Calculations on a technetium-on-aluminum substitution in alpha-alumina (charge +2, spin 1, about C1 symmetry, nucleus: Al with 6 O at 1.81 to 2.04 Å, 2.89 Å from the atom with the most spin) with PBEsol on HSE06 geometries (remark: the isotropic part lacks core polarization) yield an isotropic hyperfine parameter a for ²⁷Al of 10.8 MHz and a ²⁷Al anisotropic hyperfine constant b (A∥ = a + 2b) of 1.10 MHz.
With r²SCAN on HSE06 geometries, we obtain for a zirconium-on-aluminum substitution in wurtzite aluminum nitride (charge -1, spin 1, about C3v symmetry, nucleus: Al with 4 N at 1.89 to 1.92 Å, 4.58 Å from the atom with the most spin) (remark: the isotropic part lacks core polarization) an isotropic hyperfine parameter a for ²⁷Al of -1.97 MHz and a ²⁷Al anisotropic hyperfine constant b (A∥ = a + 2b) of -0.17 MHz.